DFT results

crystal; system; theory; remark; result
a-HfO₂ slab with 6.7 surface OH per nm²; "reaction [C5H7O2]* + MoCl5 → Cl* + [C5H7O2]MoCl4* at a full inhibitor layer of acetylacetone (enol) (bound by Hacac + OH* → C5H7O2* + H2O; 3.3 per nm²), 1.19 nm² cell"; HSE06-D3(BJ)//r2SCAN+rVV10; "not checked against measurements; its electronic state is in doubt; one patch of a glass that a learned potential made"; "transition-state energy (relative to the separated reactants) 0.63 eV; reaction energy (from the separated reactants to the adsorbed products) -0.13 eV"
methylated amorphous SiO2 (a model of SiOCH), with 2.8 Si-CH3 and 1.4 OH per nm²; "H2 adsorbed on a full inhibitor layer of butyltrihydroxysilane (bound by Si(nBu)(OH)3 → SiC4H11O3* + H*; 2.8 per nm²), 1.45 nm² cell"; HSE06-D3(BJ)//r2SCAN+rVV10; "r2SCAN+rVV10 missed its lab check on layers' densities and losses; one patch of a glass that a learned potential made; the slab may have a lower form"; molecular adsorption energy (negative if bound) -0.11 eV
TiN (100), bare; reaction Ru(acac)2(CO)2 → Ru(acac)(CO)2* + acac* (Ru(acac)2(CO)2 = bis(acetylacetonato)dicarbonylruthenium), 1.78 nm² cell; optB88-vdW//r2SCAN+rVV10; "r2SCAN+rVV10 missed its lab check on barriers; from a constrained structure, not a true saddle; the adsorbed molecule has a nearly broken bond"; activation barrier (from the adsorbed state) 3.46 eV
bare W(110) slab; "reaction Hf(NO3)4 → HfN4O12* (with its ring open) at a full inhibitor layer of butanethiol (bound by BuSH → C4H9S* + ½ H2; 6.1 per nm²), 1.48 nm² cell"; optB88-vdW//r2SCAN+rVV10; "not checked against measurements; other bonds change too; the inhibitors move aside, over an unknown barrier"; reaction energy (from the separated reactants to the adsorbed products) -5.46 eV